r²SCAN on HSE06 geometries gives a substitutional silicon impurity at the hafnium site adjacent to a substitutional nitrogen impurity at the oxygen site in HfZrO<sub>4</sub> (space group #7) (polar orthorhombic phase, Hf and Zr in alternate (001) planes, charge 0, spin 1/2, on the O site with 2 Hf and 1 Zr at a mean 2.11 Å, about C1 symmetry, nucleus: Hf with 6 O at 2.10 to 2.22 Å and 1 N at 2.25 Å, 2.25 Å from the atom with the most spin) (remark: this charge is never the stable one) an atomic spin population (Voronoi partitioning) of -0.005 electrons. PBEsol on HSE06 geometries gives a substitutional scandium impurity at the gallium site adjacent to a substitutional calcium impurity at the gallium site in GaN (charge +1, spin 1, about Cs symmetry, nucleus: Sc with 4 N at 2.02 to 2.08 Å, part of the defect, 4.84 Å from the atom with the most spin) an atomic spin population (Voronoi partitioning) of 0.004 electrons. DD-PBE0 on HSE06 geometries predicts that a substitutional cobalt impurity at the silicon site in zinc-blende SiGe (an ordered alloy, charge -1, spin 1, about Cs symmetry, nucleus: Co with 4 Ge at 2.36 to 2.41 Å, part of the defect and with the most spin) has an atomic spin population (Voronoi partitioning) of 1.766 electrons. r²SCAN on HSE06 geometries gives tellurium on a lattice site adjacent to selenium on a lattice site in Si (charge +1, spin 1/2, about C3v symmetry, nucleus: Se with 3 Si at 2.41 to 2.42 Å, part of the defect, 2.41 Å from the atom with the most spin) (remark: probably depends on the cell's size; sensitive to the k-mesh) an atomic spin population (Voronoi partitioning) of 0.022 electrons. HSE gives F on C's site next to vanadium (V, which isn't a vacancy) on Si's site in 4H-SiC (space group P63mc) (4H polytype, charge 0, spin 1, on the hexagonal site of Si and the quasi-cubic site of C, about Cs symmetry, nucleus: Si with 4 C at 1.86 to 1.89 Å, 3.05 Å from the atom with the most spin, mean of 2 alike) an atomic spin population (Voronoi partitioning) of 0.005 electrons, a s-orbital spin population in the atom's PAW sphere of 0.001 electrons and a p-orbital spin population in the atom's PAW sphere of 0.002 electrons. HSE gives a substitutional lanthanum impurity at the hafnium site adjacent to a substitutional fluorine impurity at the oxygen site in baddeleyite-type HfO<sub>2</sub> (charge -1, spin 1/2, on the O site with 3 Hf at a mean 2.08 Å, about C1 symmetry, nucleus: Hf with 7 O at 2.05 to 2.23 Å, 3.54 Å from the atom with the most spin) (remark: this charge is never the stable one) an atomic spin population (Voronoi partitioning) of 0.010 electrons and an integrated d spin density inside the atomic PAW sphere of 0.010 electrons. DD-PBE0 on HSE06 geometries predicts that a substitutional tantalum impurity at the zirconium site adjacent to a substitutional nitrogen impurity at the oxygen site in monoclinic ZrO<sub>2</sub> (charge -1, spin 1/2, on the O site with 4 Zr at a mean 2.21 Å, about C1 symmetry, nucleus: Zr with 6 O at 2.07 to 2.32 Å and 1 N at 2.19 Å, 3.26 Å from the atom with the most spin) has an atomic spin population (Voronoi partitioning) of 0.061 electrons. DD-PBE0 on HSE06 geometries predicts that N on Ge's site next to Si on Ge's site in diamond-cubic Ge (space group Fd-3m) (at the measured lattice, charge 0, spin 1/2, about Cs symmetry, nucleus: Ge with 4 Ge at 2.44 to 2.45 Å, 2.44 Å from the atom with the most spin) has an atomic spin population (Voronoi partitioning) of 0.040 electrons.